crystal, symmetry, system, theory, remark, result
Y₄HfZrN₆, "C2/m, #12", -1.2% biaxial strain in the (001) plane, PET-MAD-S 1.6 (machine-learned potential), without LO-TO splitting, highest-frequency Γ mode without LO–TO splitting 566 1/cm
ScTiFe₄, "F4̄3m, #216", -, PET-OMat-S (machine-learned potential), -, polycrystalline longitudinal sound velocity 5.918 km s⁻¹; transverse sound velocity vt of the polycrystalline aggregate 3.308 km s⁻¹; Debye temperature from elastic wave velocities 459.4 K
ScAg₅, "P4/mmm, #123", -, r2SCAN meta-GGA, -, formation enthalpy -0.1 eV atom⁻¹
Hf₄Cr, "I4/m, #87", at 6 GPa, SevenNet-0 (machine-learned potential), without LO-TO splitting, highest-frequency Γ mode without LO–TO splitting 173 1/cm
Li₂AlCoO₄, "P2/m, #10", -, DFT (PBEsol), without LO-TO splitting, highest-frequency Γ mode without LO–TO splitting 651 1/cm
Rb₂NaNbO₄, "I4̄2m, #121", -, TM, -, formation enthalpy -2.1 eV atom⁻¹
SrMg2Si2, I4/mmm, -, r2SCAN meta-GGA, doubtful: two programs disagree under PBEsol, direction-averaged resistivity scaling figure of merit (ρ0λ) 40.67 10⁻¹⁶ Ω m²; ρλ along the c-axis 36.72 10⁻¹⁶ Ω m²
CdGa₂Te₂Se₂, "C2, #5", -, r2SCAN meta-GGA, -, formation enthalpy -0.6 eV atom⁻¹
Si₂SnGe, "Cc, #9", -2% uniaxial strain along [001], GFN1-xTB (tight binding), -, minimum optical phonon frequency ω_min at the Γ point (imaginary modes negative) 38.29 1/cm
Mg₂Ni₃Si, "R3̄m, #166", -, SevenNet-l3i5 (machine-learned potential), -, volume 13 Å3/atom
Hf₅Ga₂C₃, "R3̄m, #166", -, HSE06 hybrid DFT, -, volume 16 Å3/atom
BiAlF6, R-3, at 8 GPa, vdW-DF3-opt2, -, volume 12 Å3/atom